DFT results

PET-OMat-S (machine-learned potential) run on Cd2Zn2STe3 (Cm) finished: volume = 30.5 Å³ per atom
hybrid DFT (HSE06) run on (100)-oriented Ti2Pt2In surface (P4/mbm), 3.7 Å slab finished: calculated bandgap = 0.00 eV